Simulation summary

LAK on r2SCAN geometries run on amorphous-phase InGaZnO₄, O atom (bonded to 2 In and 1 Ga; 3.44 Å from the defect) at an O vacancy (charge +2; the missing O was bonded to 2 Ga and 1 Zn; nearest metals Ga at 1.6 Å, Zn at 1.9 Å, Zn at 2.5 Å, Ga at 2.8 Å and Zn at 3.1 Å) (remark: such values missed their lab check; a learned potential made the glass; includes a lasting rearrangement of the glass; the sign means little, as η is near 1) finished: quadrupole coupling C_Q of ¹⁷O = 3.45 MHz